DFT results

## Ti2AgCu (110) in P4mm, slab thickness = 4.5 Å
PBE results
density of electronic states g(E) within roughly 0.2 eV on either side of the Fermi level: 1.310 states/eV per atom

## WGeSi, (100) film, approximately 8 Å thick, with C on the outermost Ge sites
PBE results
density of electronic states g(E) within roughly 0.2 eV on either side of the Fermi level: 0.492 states/eV per atom

## IrCuAl2 in Cmme
PBEsol results
density of electronic states g(E) within roughly 0.2 eV on either side of the Fermi level: 0.083 states/eV per atom

## GaAlBi2 in P3m1
optB88-vdW results
remark: doubtful
density of electronic states g(E) within roughly 0.2 eV on either side of the Fermi level: 0.041 states/eV per atom

## titanium(II) selenide, (001) film, thickness ≈ 9 Å
r2SCAN results
density of electronic states g(E) within roughly 0.2 eV on either side of the Fermi level: 1.015 states/eV per atom

## CoNiSi2 in Pmc21
r2SCAN results
density of electronic states g(E) within roughly 0.2 eV on either side of the Fermi level: 0.306 states/eV per atom

## hexagonal close-packed rhenium (11-20), slab thickness = 9.6 Å
PBE results
density of electronic states g(E) within roughly 0.2 eV on either side of the Fermi level: 0.744 states/eV per atom

## AgTiGe, (10-10) film, thickness t ≈ 12 Å (ordered-cell indices), Zn substitution at the outermost Ag sites
PBEsol results
density of electronic states g(E) within roughly 0.2 eV on either side of the Fermi level: 0.703 states/eV per atom
spin polarization near E_F: -4.90 %
largest local magnetic moment (spin contribution): 0.437 μB

## TaNbN in P3m1
PBE results
density of electronic states g(E) within roughly 0.2 eV on either side of the Fermi level: 0.381 states/eV per atom
⟨v_F⟩: 6.365 10⁵ m/s

## LaNiBP (100) in P4/nmm, slab thickness = 6.0 Å
PBE results
density of electronic states g(E) within roughly 0.2 eV on either side of the Fermi level: 0.569 states/eV per atom

## Mn4Cu in R-3m, (10-11) surface, 6.4 Å film
r2SCAN results
remark: doubtful
density of electronic states g(E) within roughly 0.2 eV on either side of the Fermi level: 1.210 states/eV per atom

## NiCuAl2 in P4/mmm, (110) surface, 6.2 Å film
PBEsol results
remark: doubtful
density of electronic states g(E) within roughly 0.2 eV on either side of the Fermi level: 0.409 states/eV per atom

## NiCo2SiGe (11-20) in P3m1, slab thickness = 3.8 Å
rSCAN results
density of electronic states g(E) within roughly 0.2 eV on either side of the Fermi level: 0.932 states/eV per atom

## Sc3CoC4 in Immm
PBEsol results
density of electronic states g(E) within roughly 0.2 eV on either side of the Fermi level: 0.376 states/eV per atom

## Fe2CoNi (110) in P4/mmm, slab thickness = 6.1 Å
WC results
density of electronic states g(E) within roughly 0.2 eV on either side of the Fermi level: 0.905 states/eV per atom
spin polarization near E_F: -59.30 %
largest local magnetic moment (spin contribution): 2.984 μB

## tetragonal WSi2 in I4/mmm, (100) surface, 4.8 Å film
WC results
density of electronic states g(E) within roughly 0.2 eV on either side of the Fermi level: 0.862 states/eV per atom

## Ti2Co4AgAl in Cmmm, (100) surface, 9.1 Å film
PBE results
density of electronic states g(E) within roughly 0.2 eV on either side of the Fermi level: 0.667 states/eV per atom

## SrCuNiAs2 in I-4m2
PBEsol results
density of electronic states g(E) within roughly 0.2 eV on either side of the Fermi level: 0.384 states/eV per atom

## BiTaS4 in Cm, sheet, 1 ML
PBE+D3(BJ) results
density of electronic states g(E) within roughly 0.2 eV on either side of the Fermi level: 0.263 states/eV per atom

## yttrium dodecaboride (001) in Fm-3m, slab thickness = 3.7 Å
LDA results
density of electronic states g(E) within roughly 0.2 eV on either side of the Fermi level: 0.378 states/eV per atom

## NaCu4Sb2 (11-20) in R-3m, slab thickness = 8.6 Å
r2SCAN results
density of electronic states g(E) within roughly 0.2 eV on either side of the Fermi level: 0.406 states/eV per atom

## Al2Cu (001) in C2/m, slab thickness = 9.0 Å
PBEsol results
density of electronic states g(E) within roughly 0.2 eV on either side of the Fermi level: 0.343 states/eV per atom

## GeSi4C (11-20) in P3m1, slab thickness = 5.4 Å
r2SCAN results
density of electronic states g(E) within roughly 0.2 eV on either side of the Fermi level: 0.197 states/eV per atom

## face-centered cubic caesium (110), slab thickness = 16.1 Å
PBE+D3(BJ) results
density of electronic states g(E) within roughly 0.2 eV on either side of the Fermi level: 1.230 states/eV per atom

## ZrMoS4 in Pmmn, sheet, 1 ML
LDA results
density of electronic states g(E) within roughly 0.2 eV on either side of the Fermi level: 0.604 states/eV per atom

## rubidium graphite in P6/mmm
LDA results
density of electronic states g(E) within roughly 0.2 eV on either side of the Fermi level: 0.233 states/eV per atom

## ThS in Fm-3m, (110) surface, 6.0 Å film
r2SCAN+SOC results
remark: doubtful
density of electronic states g(E) within roughly 0.2 eV on either side of the Fermi level: 1.008 states/eV per atom

## W, (110) film, about 9 Å thick, with In for the outermost W
PBEsol results
density of electronic states g(E) within roughly 0.2 eV on either side of the Fermi level: 0.819 states/eV per atom

## RuIr in R-3m
PBEsol results
density of electronic states g(E) within roughly 0.2 eV on either side of the Fermi level: 0.936 states/eV per atom
⟨v_F⟩: 6.861 10⁵ m/s

## Cu2STe in P4mm, sheet, 3L
LDA results
density of electronic states g(E) within roughly 0.2 eV on either side of the Fermi level: 0.596 states/eV per atom

## ruthenia (001) in P42/mnm, slab thickness = 4.6 Å
r2SCAN+rVV10 results
density of electronic states g(E) within roughly 0.2 eV on either side of the Fermi level: 0.551 states/eV per atom

## ZrVC2 in R-3m
PBEsol results
density of electronic states g(E) within roughly 0.2 eV on either side of the Fermi level: 0.433 states/eV per atom
⟨v_F⟩: 4.098 10⁵ m/s